{"compound": "M-type LuTaO4(010) slab", "system": "10.9 Å thin film", "method": "SevenNet-0 (machine-learned potential)", "surface energy [J/m2]": 1.26}
{"compound": "RuPdSi4", "space_group": "R-3m, No. 166", "system": "neutral vacant Si site (VSi) (4-fold site), supercell of 24 atoms", "method": "r²SCAN", "remark": "doubtful", "density of states within about 0.4 eV of the Fermi level [states/eV per atom]": 0.321}
{"compound": "ordered Cd0.5Hg0.5Te(11-20) slab", "space_group": "R3m, No. 160", "system": "9.4 Å thin film", "method": "HSE", "calculated band gap [eV]": 1.55}
{"compound": "YScIn2N4", "space_group": "R-3m, No. 166", "system": "Sc-site Mg (MgSc), on 1 of 4 sublattice sites", "method": "GGA-PBEsol", "substitution energy [eV]": 3.49}
{"compound": "GaAsP2", "space_group": "Cm", "method": "PBE0@PBE", "calculated smallest direct gap [eV]": 1.347}
{"compound": "β-Sn", "space_group": "I41/amd", "system": "(100) surface, 14.8 Å film", "method": "GGA-PBEsol", "work function [eV]": 4.19, "experimental value": "work function 4.4 eV ((100) face)"}
{"compound": "CsMgF3", "space_group": "Pm-3m", "method": "PET-MAD-S 1.6 (machine-learned potential)", "highest zone-centre vibration of the computed cell [cm⁻¹]": 400.9}
{"compound": "HfTiO4", "space_group": "Pc", "method": "GGA-PBE", "volume [Å³/atom]": 10.9}
{"compound": "PbSn4", "space_group": "I-4m2, No. 119", "method": "PET-MAD-S 1.6 (machine-learned potential)", "elastic constant C44 [GPa]": 21.77}
{"compound": "YNi2Si2", "space_group": "I4/mmm", "method": "AM05", "density of states within about 0.4 eV of the Fermi level [states/eV per atom]": 0.614}
{"compound": "Zr3Al", "system": "(0001) film, about 10 Å thick, with Nb for the outermost Zr", "method": "r²SCAN", "density of states within about 0.2 eV of the Fermi level [states/eV per atom]": 1.063}
{"compound": "In5GaAs6", "space_group": "Cm", "system": "(010) surface, 13.0 Å film", "method": "GGA-PBE", "mean distance to the nearest neighbour [Å]": 2.601, "distance between the film's outermost nuclei [Å]": 11.50, "shortest distance between two atoms [Å]": 2.500}